First-principles data

Formula & Space group & Case & experiment & Method & Result \\
\hline
NaCl-type GaN & - & aluminum-for-gallium substitution (AlGa), 3.7% Al doping & undoped GaN (2H, P63mc): band gap = 3.39 eV (direct) & HSE06 hybrid DFT & calculated largest eigenvalue gap in the neighborhood of the Fermi level 2.031 eV; calculated energy gap between occupied and unoccupied states 2.031 eV \\
AlAuSe2 & I-42d & - & - & TASK & hole effective mass (harmonic mean over directions) 0.492 m_0 \\